When a (11-20) slab of strontium nitride fluoride (roughly 8 Å in thickness, a {110} face of the cubic parent, outermost fluorine substituted with hydrogen) is calculated with PBE+D3(BJ), the ionization energy is 2.2 eV.

When the (101) surface plane of PbFCl-type zirconium oxysulfide (9.3-Å-thick slab) is calculated with PBE0, the ionization energy is 6.4 eV.

We ran HSE06@PBE on a sheet of InTe (space group P-6m2) (1 layer) and found that its ionization energy is 5.8 eV.

We ran DFT-r2SCAN on the (110) surface plane of vacancy-ordered double perovskite cesium hexachlorostannate(IV) (space group Fm-3m, no. 225) (14.6-Å-thick slab) and found that its ionization energy is 7.5 eV.

When the (11-20) surface plane of NaSnN (space group P63mc, no. 186) (8.3-Å-thick slab) is calculated with DFT-HSE06, the ionization energy is 3.8 eV.

We ran DFT-r2SCAN on the (001) surface plane of rock-salt silver(I) chloride (8.4-Å-thick slab) and found that its ionization energy is 5.8 eV. Experiment gives AgCl (Fm-3m) an ionisation energy of 7.55 eV (UPS).

When an isolated sheet of ordered Hf0.5Zr0.5S2 (space group P2/m, no. 10) (2 ML) is calculated with DFT (LDA), the ionization energy is 6.5 eV.

When a (110) slab of zinc(II) selenide (about 8 Å thick, with oxygen in place of the outermost selenium) is calculated with revTPSS, the ionization energy is 5.4 eV.